Computed values

monoclinic hafnium oxide, W_Hf, spin state with total moment 2 μB for defect charge -2 and 1 μB for defect charge -3, metastable form of the defect at charge -2 by HISS (remark: one charge is never the lowest (negative U); the same atoms are lower as another defect; the carrier changes its orbital on the way; one vibration describes it poorly; such barriers missed their lab check, and real ones can be far lower) -> classical barrier to electron trapping by the defect in charge state -2, from configuration-coordinate curves 0.62 eV
4H-silicon carbide, H_i–N_C center, quasi-cubic C site, spin moment 0 μB in charge state +2 and 1 μB in charge state +1 by DD-r²SCAN (remark: a lower electronic state was found; it has rearranged away from the named sites; one charge is never the lowest (negative U); the pair isn't bound at some charges; one vibration describes it poorly; such barriers missed their lab check, and real ones can be far lower) -> classical activation energy for hole capture at charge +1, from the CC diagram 0.16 eV
diamond cubic silicon (Fd-3m), H_i–Sn_Si center, spin state with total moment 0 μB for defect charge +1 and 1 μB for defect charge 0, metastable form of the defect at charge 0 by r2SCAN (remark: one charge is never the lowest (negative U); such barriers missed their lab check, and real ones can be far lower) -> classical barrier to electron trapping by the defect in charge state +1, from configuration-coordinate curves 0.00 eV, Marcus barrier for conduction-band electron capture by the +1 charge state 0.00 eV
wurtzite gallium nitride, V_Ga–F_N center, spin magnetic moments of 1 and 0 μB in charge states 0 and -1, respectively by DD-r²SCAN (remark: from an extrapolated curve; such barriers missed their lab check, and real ones can be far lower) -> classical activation energy for hole capture at charge -1, from the CC diagram 0.83 eV
beta-silicon nitride, Se_N, N sublattice position coordinated by 3 Si atoms, mean separation 1.74 Å, total spin magnetization 0 μB (charge state +1), 1 μB (charge state 0), metastable state of the 0 defect by DD-r²SCAN (remark: one charge is never the lowest (negative U); such barriers missed their lab check, and real ones can be far lower) -> classical activation energy for hole capture at charge 0, from the CC diagram 1.83 eV
beta-gallium oxide (C2/m), As_O, O sublattice position coordinated by 3 Ga atoms, mean separation 1.91 Å, total spin magnetization 0 μB (charge state +1), 1 μB (charge state 0), metastable state of the +1 defect by HSE06 (remark: a lower electronic state was found; one charge is never the lowest (negative U); one vibration describes it poorly; such barriers missed their lab check, and real ones can be far lower) -> classical barrier to electron trapping by the defect in charge state +1, from configuration-coordinate curves 0.13 eV